DFT results

Cs4PuF7 (space group C2/m) was studied in r²SCAN, where its effective mass of electrons equals 23.00 m0.
Within r²SCAN+U, NiPdAu2O4 (space group C2/m) is found to have a g(EF) of 0.064 per eV per atom.
Within r²SCAN, NbVP (space group Pnma) is found to have a magnitude of the V quadrupole coupling constant of 2.53 MHz, a highest nuclear quadrupole resonance frequency of vanadium of 0.526 MHz, a principal component of the electric field gradient at the phosphorus site of 2.00 ×10²¹ V/m² and an asymmetry parameter η of the P EFG tensor of 0.54.
LaMgAu2Al2 (space group P-3m1) was studied in r²SCAN, where its Bader volume averaged over La sites equals 23.6 Å^3, its Bader volume averaged over Mg sites equals 5.9 Å^3, its Bader volume averaged over Au sites equals 35.7 Å^3 and its Bader volume averaged over Al sites equals 12.5 Å^3.
BaCa4Rh (space group C2/c) was studied in r²SCAN, where its Fermi-level DOS projected onto Ba 5d orbitals (per eV per Ba atom) equals 1.16, its Fermi-level DOS projected onto Ca 3d orbitals (per eV per Ca atom) equals 0.39 and its Fermi-level DOS projected onto Rh 4d orbitals (per eV per Rh atom) equals 0.12.
Cs3RhBr6 (space group C2/m) was studied in r²SCAN+rVV10, where its VB1–VB2 splitting equals 0.00 eV.
Within r²SCAN, Co5Ni4 (space group I4/mmm) is found to have an average interband dielectric loss factor ε″ over the 800–2500 nm band of 42.
Within r²SCAN, NaAgCu2Cl4 (space group I-42m) is found to have an E_form of -0.91 eV/atom.
K4NpPu3S8 (space group R-3m) was studied in r²SCAN+rVV10, where its atomic volume equals 26.9 Å^3/atom.
Within r²SCAN+U, Tl2ZnNp3O12 (space group P-1) is found to have an atomic volume of 17.8 Å^3/atom.
Within r²SCAN+rVV10, CaTi8S16 (space group P-3m1) is found to have a L* value of 68, a redness (a*) of -6, a b* value of 17 and a chroma in the CIE L*a*b* colour space of 18.
Within r²SCAN, Li4RuIrO6 (space group C2) is found to have a splitting between the top valence band and the next same-spin band of 0.06 eV.
Within HSE06, V2Fe3Ge2 (space group R3m) is found to have a calculated Eg of 1.26 eV.
Within r²SCAN+U, Bi2CoTiO6 (space group P21/c) is found to have a mean local plus induced spin moment per Co atom of 3 Bohr magnetons.
Within r²SCAN, Y2ScMg6 (space group P6/mmm) is found to have an ε2^inter(0.5 eV) of 54, an ε2^inter(0.75 eV) of 53, an ε2^inter(1 eV) of 38, an ε2^inter(1.25 eV) of 25, an ε2^inter(1.5 eV) of 17 and an ε2^inter(2 eV) of 14.
Within r²SCAN, La3YNi4 (space group Pmm2) is found to have a Bader volume averaged over La sites of 24.0 Å^3, a Bader volume averaged over Y sites of 17.2 Å^3 and a Bader volume averaged over Ni sites of 21.7 Å^3.
K2Ni2PuS4 (space group C2/m) was studied in r²SCAN, where its net spin moment equals 0.00 Bohr magnetons per atom.
Within r²SCAN+rVV10, Cs2Pa2PuTe6 (space group C2/m) is found to have a net spin moment of 0.73 Bohr magnetons per atom.
Within r²SCAN+rVV10, ordered Rb0.5Na0.5NH2 (space group Pnma) is found to have a principal component of the electric field gradient at the rubidium site of -2.79 ×10²¹ V/m², an asymmetry parameter η of the Rb EFG tensor of 0.66, a magnitude of the Rb quadrupole coupling constant of 9.01 MHz, a highest nuclear quadrupole resonance frequency of rubidium of 4.82 MHz, a principal component of the electric field gradient at the sodium site of -0.89 ×10²¹ V/m² and an asymmetry parameter η of the Na EFG tensor of 0.13.
Y6NiSn2 (space group P-62m) was studied in r²SCAN, where its Bader volume averaged over Y sites equals 20.6 Å^3, its Bader volume averaged over Ni sites equals 35.9 Å^3 and its Bader volume averaged over Sn sites equals 43.5 Å^3.
Ag2ZnZr2F14 (space group C2/m) was studied in r²SCAN, where its average QTAIM charge of Ag equals 1.33 e, its average QTAIM charge of Zn equals 1.57 e, its average QTAIM charge of Zr equals 2.91 e and its average QTAIM charge of F equals -0.72 e.
RbCuCoSe3 (space group P21/m) was studied in r²SCAN, where its Fermi-level DOS projected onto Cu 3d orbitals (per eV per Cu atom) equals 0.50, its Fermi-level DOS projected onto Co 3d orbitals (per eV per Co atom) equals 0.79 and its Fermi-level DOS projected onto Se 4p orbitals (per eV per Se atom) equals 0.54.
FeAgZn (space group P4/nmm) was studied in r²SCAN, where its Bader volume averaged over Fe sites equals 12.2 Å^3, its Bader volume averaged over Ag sites equals 17.6 Å^3 and its Bader volume averaged over Zn sites equals 13.1 Å^3.
PdTi5S10 (space group P-1) was studied in r²SCAN, where its stiffness matrix element C11 equals 155 GPa, its stiffness matrix element C12 equals 27.3 GPa, its stiffness matrix element C13 equals 34.3 GPa, its stiffness matrix element C22 equals 71.7 GPa, its stiffness matrix element C23 equals 45.5 GPa and its stiffness matrix element C33 equals 111 GPa.
MnV(PO4)2 (space group P1) was studied in HSE06, where its calculated direct gap Eg^dir equals 1.85 eV.
Within r²SCAN, YNi6P4 (space group P-6m2) is found to have an E_form of -0.71 eV/atom.
Mg6Ag5Al (space group Immm) was studied in r²SCAN, where its ρ × λ (worst axis) equals 13.5 ×10⁻¹⁶ Ω m².
CaYSn2 (space group Amm2) was studied in r²SCAN, where its E_form equals -0.76 eV/atom.
BaSr2F8 (space group Cm) was studied in r²SCAN, where its magnitude of the Sr quadrupole coupling constant equals 35.4 MHz and its highest nuclear quadrupole resonance frequency of strontium equals 5.84 MHz.
NaAgZnF4 (space group Imma) was studied in r²SCAN, where its energy above the convex hull equals 48 meV atom⁻¹, its cohesive energy equals 3.54 eV/atom and its calculated density equals 4.57 g cm⁻³.
Within r²SCAN, AgSbSeS (space group P4/mmm) is found to have an ωp of 3.38 eV, an rms band velocity at the Fermi level of 6.84 ×10⁵ m/s, a resistivity–mean free path product (ρλ) of 31.8 ×10⁻¹⁶ Ω m², a ħω_p,min of 2.42 eV, a maximum plasma frequency of 3.77 eV and a ρλ along the most favorable axis of 25.8 ×10⁻¹⁶ Ω m².
Fr2Rb2CuO2 (space group C2/m) was studied in r²SCAN+rVV10, where its T_vis of a 10 nm film equals 91 %, its hyperbolic bandwidth equals 0.58 eV and its average interband dielectric loss factor ε″ over the 800–2500 nm band equals 2.9.